## AcSi2(11-22) (P6/mmm)
r²SCAN+rVV10 results
specific surface energy: 0.91 J/m2

## Lu7Pt16Cu8Be (P4/mmm)
DFT-r2SCAN results
net spin moment: 0.00 μ_B/atom

## Ta35MoN18 (Cm)
DFT-r2SCAN results
net spin moment: 0.00 μ_B/atom

## palmierite-type Sr3V2O8
DFT-r2SCAN results
weighted surface energy γ̄ (Wulff shape): 0.76 J/m2
percentage of total facet area from the dominant form in the equilibrium morphology: 25 %
flatness of the equilibrium crystal shape: 1
elongation of the equilibrium crystal shape: 1.06
sphericity Ψ of the equilibrium particle shape: 0.96
formation energy of a 5 nm nanoparticle: -3.042 eV atom⁻¹

## orthorhombic perovskite CdHfO3
an optimally tuned hybrid (PBE-based, with a spin-orbit correction) results
calculated difference between the minimum direct gap and the fundamental gap with the optimally tuned hybrid functional: 0.00 eV

## Hf4Nb8TlSi12Sb8Te4 (I4/mmm)
r²SCAN+rVV10 results
mass per unit volume: 7.95 g/cm³
decomposition energy (negative if stable): 25 meV atom⁻¹
atomisation energy per atom: 5.26 eV atom⁻¹
electronic density of states at the Fermi level N(EF): 0.25 per eV per atom

## Pb2AcBr2F5 (C2/m)
r²SCAN+rVV10 results
modulus of rigidity (G): 23 GPa
tensile modulus: 60 GPa

## Nb2Co2AlSb (P-4m2)
DFT-r2SCAN results
atomic volume: 16.5 A^3/atom